Calculated properties

orthorhombic ordered SrCaSi0.5Ge0.5 (100) (space group Pmn21, no. 31), 9.8 Å film by HSE06@PBE → electron affinity 2.47 eV
monoclinic ordered AlP0.2As0.8 (010) (space group Cm, no. 8), 8.0 Å film by HSE06@PBE → electron affinity 4.00 eV
rhombohedral Sb2SnTe4 (space group R-3m, no. 166), sheet, 1 layer by r²SCAN+rVV10 → electron affinity 4.18 eV
trigonal GeSi2 (11-20) (space group P3m1, no. 156), 7.8 Å film, hydrogen-capped by DFT (PBEsol) → electron affinity 3.49 eV
rhombohedral Al2O3 (alumina) (space group R-3, no. 148), (11-20)-oriented surface, 4.8 Å film by PBE+D3(BJ) → electron affinity 3.49 eV; vs experiment: Al2O3 (amorphous): electron affinity 3 eV
monoclinic ordered In0.25Ga0.75Se (space group Cm, no. 8), sheet, 2 layers by HSE06@PBE (remark: doubtful) → electron affinity 3.78 eV
rhombohedral ordered In0.4Ga0.2Al0.4As (11-20) (space group R3m, no. 160), 8.3 Å film by DFT (PBEsol) → electron affinity 4.08 eV
orthorhombic AlN3Sc2 (001) (space group Immm, no. 71), 18.5 Å film by DFT (PBE) → electron affinity 2.66 eV
beta-germanium nitride (0001), 4.6 Å film by DFT (PBE) → electron affinity 5.59 eV
SnSiO4 (space group I-4), (100) surface, 8.0 Å film by hybrid DFT (HSE06) → electron affinity 4.94 eV
NaNbO3 (sodium niobate), (10-11) film, about 9 Å thick by DFT (PBEsol) → electron affinity 2.66 eV
trigonal As2GaIn2P (11-20) (space group P3m1, no. 156), 6.3 Å film by DFT (r2SCAN) → electron affinity 4.50 eV